Formula	Space group	Case	Method	Formation enthalpy [eV per atom]
HfSnGeSiO8	Cmmm	superlattice with 2/2 periodicity	GGA-PBEsol	-2.40